* monoclinic AgCa₂CeS₄ in P2/m: PBEsol average distance from the Ce site to its 6 nearest neighbors 2.796 Å